First-principles data

Q: What does G0W0@ωB97X-D3(BJ)//ωB97X-D3(BJ) give for gaseous RuI(CO)4 (name: tetracarbonyliodoruthenium) (remark: not checked against measurements)?
A: The electron binding energy of occupied level 1, numbered downward from the highest with degenerate levels taken together is 7.7 eV, the electron binding energy of occupied level 2, numbered downward from the highest with degenerate levels taken together is 8.8 eV, the electron binding energy of occupied level 3, numbered downward from the highest with degenerate levels taken together is 9.2 eV, the electron binding energy of occupied level 4, numbered downward from the highest with degenerate levels taken together is 9.9 eV, the electron binding energy of occupied level 5, numbered downward from the highest with degenerate levels taken together is 10.2 eV and the electron binding energy of occupied level 6, numbered downward from the highest with degenerate levels taken together is 10.4 eV.

Q: What does G0W0@ωB97X-D3(BJ)//ωB97X-D3(BJ) give for gaseous Ti(OH)3 (name: trihydroxotitanium) (remark: not checked against measurements)?
A: The electron binding energy of occupied level 1, numbered downward from the highest with degenerate levels taken together is 7.7 eV, the electron binding energy of occupied level 2, numbered downward from the highest with degenerate levels taken together is 11.4 eV, the electron binding energy of occupied level 3, numbered downward from the highest with degenerate levels taken together is 11.7 eV, the electron binding energy of occupied level 4, numbered downward from the highest with degenerate levels taken together is 12.1 eV, the electron binding energy of occupied level 5, numbered downward from the highest with degenerate levels taken together is 16.5 eV and the electron binding energy of occupied level 6, numbered downward from the highest with degenerate levels taken together is 17.0 eV.

Q: What does G0W0@ωB97X-D3(BJ)//ωB97X-D3(BJ) give for gaseous SiBr(OMe) (name: bromo(methoxo)silicon)?
A: The electron binding energy of occupied level 1, numbered downward from the highest with degenerate levels taken together is 9.6 eV, the electron binding energy of occupied level 2, numbered downward from the highest with degenerate levels taken together is 10.9 eV, the electron binding energy of occupied level 3, numbered downward from the highest with degenerate levels taken together is 12.3 eV, the electron binding energy of occupied level 4, numbered downward from the highest with degenerate levels taken together is 14.3 eV, the electron binding energy of occupied level 5, numbered downward from the highest with degenerate levels taken together is 16.3 eV and the electron binding energy of occupied level 6, numbered downward from the highest with degenerate levels taken together is 18.0 eV.

Q: What does G0W0@ωB97X-D3(BJ)//ωB97X-D3(BJ) give for gaseous AlBr3(CO) (name: tribromo(carbonyl)aluminium)?
A: The electron binding energy of occupied level 1, numbered downward from the highest with degenerate levels taken together is 10.6 eV.

Task: estimate the G0W0@ωB97X-D3(BJ)//ωB97X-D3(BJ) result for gaseous GaF2(OH) (name: difluoro(hydroxo)gallium).
Answer: electron binding energy of occupied level 1, numbered downward from the highest with degenerate levels taken together 13.0 eV

Q: What does G0W0@ωB97X-D3(BJ)//ωB97X-D3(BJ) give for gaseous AlF (name: aluminium monofluoride)?
A: The electron binding energy of occupied level 1, numbered downward from the highest with degenerate levels taken together is 9.7 eV.

Q: What does G0W0@ωB97X-D3(BJ)//ωB97X-D3(BJ) give for gaseous AlHMe2 (name: hydridodimethylaluminium (DMAH))?
A: The electron binding energy of occupied level 1, numbered downward from the highest with degenerate levels taken together is 10.3 eV.

Task: estimate the G0W0@ωB97X-D3(BJ)//ωB97X-D3(BJ) result for gaseous Pt(CO)2(NMe3) (name: dicarbonyl(trimethylamine)platinum) (remark: not checked against measurements).
Answer: electron binding energy of occupied level 1, numbered downward from the highest with degenerate levels taken together 8.0 eV, electron binding energy of occupied level 2, numbered downward from the highest with degenerate levels taken together 8.2 eV, electron binding energy of occupied level 3, numbered downward from the highest with degenerate levels taken together 8.6 eV, electron binding energy of occupied level 4, numbered downward from the highest with degenerate levels taken together 8.9 eV, electron binding energy of occupied level 5, numbered downward from the highest with degenerate levels taken together 9.7 eV and electron binding energy of occupied level 6, numbered downward from the highest with degenerate levels taken together 11.4 eV

Task: estimate the G0W0@ωB97X-D3(BJ)//ωB97X-D3(BJ) result for gaseous PtBr4 (name: platinum tetrabromide) (remark: not checked against measurements; a ground state's spin is unsure).
Answer: electron binding energy of occupied level 1, numbered downward from the highest with degenerate levels taken together 9.7 eV, electron binding energy of occupied level 2, numbered downward from the highest with degenerate levels taken together 9.9 eV, electron binding energy of occupied level 3, numbered downward from the highest with degenerate levels taken together 10.1 eV, electron binding energy of occupied level 4, numbered downward from the highest with degenerate levels taken together 10.5 eV, electron binding energy of occupied level 5, numbered downward from the highest with degenerate levels taken together 10.6 eV and electron binding energy of occupied level 6, numbered downward from the highest with degenerate levels taken together 10.9 eV

Q: What does G0W0@ωB97X-D3(BJ)//ωB97X-D3(BJ) give for gaseous SiCpH3 (name: (cyclopentadienyl)silane)?
A: The electron binding energy of occupied level 1, numbered downward from the highest with degenerate levels taken together is 8.6 eV, the electron binding energy of occupied level 2, numbered downward from the highest with degenerate levels taken together is 10.1 eV, the electron binding energy of occupied level 3, numbered downward from the highest with degenerate levels taken together is 12.2 eV, the electron binding energy of occupied level 4, numbered downward from the highest with degenerate levels taken together is 12.4 eV, the electron binding energy of occupied level 5, numbered downward from the highest with degenerate levels taken together is 12.5 eV and the electron binding energy of occupied level 6, numbered downward from the highest with degenerate levels taken together is 13.1 eV.

Task: estimate the G0W0@ωB97X-D3(BJ)//ωB97X-D3(BJ) result for gaseous SF3 (name: sulfur trifluoride) (remark: not checked against measurements).
Answer: electron binding energy of occupied level 1, numbered downward from the highest with degenerate levels taken together 11.4 eV, electron binding energy of occupied level 2, numbered downward from the highest with degenerate levels taken together 13.0 eV, electron binding energy of occupied level 3, numbered downward from the highest with degenerate levels taken together 13.6 eV, electron binding energy of occupied level 4, numbered downward from the highest with degenerate levels taken together 15.2 eV, electron binding energy of occupied level 5, numbered downward from the highest with degenerate levels taken together 15.6 eV and electron binding energy of occupied level 6, numbered downward from the highest with degenerate levels taken together 15.9 eV

Q: What does G0W0@ωB97X-D3(BJ)//ωB97X-D3(BJ) give for gaseous Te(OH)(OtBu) (name: (tert-butoxo)(hydroxo)tellurium)?
A: The electron binding energy of occupied level 1, numbered downward from the highest with degenerate levels taken together is 8.0 eV.